Simulation summary

When trigonal calcium cadmium oxide (Ca2CdO3) in P-3m1, no. 164 is calculated with RPA@r2SCAN, the formation energy per atom is -2.6 eV atom⁻¹.